Simulation summary

| formula | case | functional | remark | total energy minus that of the AbA BaB stacking sequence [meV per unit cell] | interlayer distance between facing atomic planes [Å] | electrostatic potential offset between vacuum plateaus (top minus bottom) [mV] |
|---|---|---|---|---|---|---|
| a bilayer of H-MoSTe (S-Mo-Te from the bottom) with its upper layer shifted 1/6 of the cell's long diagonal from AbA AcA stacking | sites lettered from the bottom, anions in capitals, AbA BaB is at 1/3 | r2SCAN+rVV10 | not checked against measurements; rough, as the gap is nearly or fully closed | 49.84 | 3.646 | 2608.3 |